Simulation summary

La4Ir3 (R-3m) by DFT (r2SCAN) -> formation energy per atom -0.70 eV atom⁻¹
YAuZnGa$_2$ (I$\bar{4}$m2) by DFT (r2SCAN) -> formation energy per atom -0.60 eV atom⁻¹
C$_{13}$H$_{22}$O$_3$ (P2$_1$) by r2SCAN+rVV10 -> formation energy per atom -0.28 eV atom⁻¹
RuZn$_5$ (Immm) by DFT (r2SCAN) -> formation energy per atom -0.14 eV atom⁻¹
Au$_2$InAlSe$_4$ (I$\bar{4}$) by r2SCAN+rVV10 -> formation energy per atom -0.43 eV atom⁻¹
CaRuRhP$_2$ (I$\bar{4}$m2) by DFT (r2SCAN) -> formation energy per atom -1.04 eV atom⁻¹
Zr6Ni2N (C2/m) by DFT (r2SCAN) -> formation energy per atom -0.67 eV atom⁻¹
TlIBr$_2$ (R$\bar{3}$m) by r2SCAN+rVV10 -> formation energy per atom -0.43 eV atom⁻¹
Pa$_4$AmO$_{10}$ (R$\bar{3}$m) by DFT (r2SCAN) -> formation energy per atom -3.82 eV atom⁻¹
KTmCdBr$_6$ (P$\bar{3}$1c) by r2SCAN+rVV10 -> formation energy per atom -1.73 eV atom⁻¹
Y$_8$GeSb$_3$Te$_4$ (R$\bar{3}$m) by r2SCAN+rVV10 -> formation energy per atom -1.51 eV atom⁻¹
Ba$_6$Sr$_3$Pt (Cmcm) by DFT (r2SCAN) -> formation energy per atom -0.23 eV atom⁻¹